Simulation summary

## orthorhombic Cr1 S1 Se1 in Imma
r²SCAN results
shear modulus: 16 GPa
Young's modulus: 44 GPa

## rhombohedral As31 In31 Mn1 Se1 in R3m
r2SCAN+rVV10 results
largest atomic moment: 4.17 μB
magnetisation: 0.00 T
lead of parallel spins over the best other order: -2 meV per magnetic atom

## rhombohedral Cl1 Mg2 N1 in R$\bar{3}$m
r²SCAN results
volume: 14 Å³ per atom

## orthorhombic Al9 Zn5 Zr4 in Cmmm
r²SCAN results
computed band gap: 0.0 eV

## tetragonal Cs1 O6 Rh3 in P$\bar{4}$
r²SCAN results
remark: the magnetic order is undecided
largest atomic moment: 0.35 μB
magnetisation: 0.09 T
size of the spin polarisation at Fermi level: 9 %
lead of parallel spins over the best other order: 2 meV per magnetic atom

## tetragonal Fe1 La1 Os1 Si2 in I$\bar{4}$m2, spin-restricted
r²SCAN results
density: 8.52 g/cm³
cohesive energy: 5.78 eV/atom
states at Fermi level: 0.503 per eV per atom

## tetragonal Ge2 Se1 Si2 Ti3 in I$\bar{4}$m2
r²SCAN results
mean surface energy of the equilibrium shape: 0.60 J/m²
share of the equilibrium shape on its main form of face: 66 %
flatness of the equilibrium shape: 4.33
elongation of the equilibrium shape: 1
sphericity of the equilibrium shape: 0.66
formation energy of a 5 nm particle: -0.577 eV per atom

## chalcopyrite MgSiN$_{2}$, H$_{i}$
r²SCAN results
remark: in a cell of 24 atoms
binding energy of one added H atom: -2.88 eV
volume that one added H atom takes up: 2.9 Å³

## cubic Al1 Fe1 Nb1 Ru1 in F$\bar{4}$3m
HSE results
computed least direct gap: 0.77 eV
computed band gap with spin-orbit coupling: 0.76 eV

## (20$\bar{2}$1) hexagonal Mg1 O1 surface in P6$_{3}$/mmc
r²SCAN results
remark: may be polar
surface energy: 2.0 J/m²
lab value: Mg1 O1 (Fm-3m): mean surface energy 1.2 J/m² (approximate experimental value)

## rhombohedral Bi2 Cd1 Ir11 Ni1 Pt1 Sn12 in R3m
r²SCAN results
energy of formation: -0.2 eV per atom

## Cd3SnSF6 in Pc
r2SCAN+rVV10 results
energy of formation: -2.1 eV per atom

## hexagonal Bi1 C9 Co3 O9 in P6$_{3}$mc
r2SCAN+rVV10 results
shear modulus: 3 GPa
Young's modulus: 7 GPa

## Au4In7Bi in P-43m
r²SCAN results
density: 10.19 g/cm³
energy above competing phases: 21 meV/atom
cohesive energy: 2.99 eV/atom
states at Fermi level: 0.29 per eV per atom

## Zn2TaV3O12 in P1
r²SCAN results
energy of formation: -2.4 eV per atom

## (10$\bar{1}$4) hexagonal Mg1 S2 Ti1 surface in P6$_{3}$/mmc
r²SCAN results
surface energy: 0.9 J/m²